Simulation summary

Task: estimate the r²SCAN result for a neutral vanadium-on-Nb antisite in NbO₅V (C2, #5) (28-atom cell, from the pure elements) (remark: doubtful: it includes the strain energy of another functional's geometry).
Answer: formation enthalpy 2.40 eV

Q: What does r²SCAN give for Cu₄Ni₂Pt (R3m, #160)?
A: The density of electronic states g(E) within roughly 0.4 eV on either side of the Fermi level is 0.684 states/eV per atom, the near-E_F spin polarization is -36.41 % and the maximum local spin moment is 0.379 μ_B.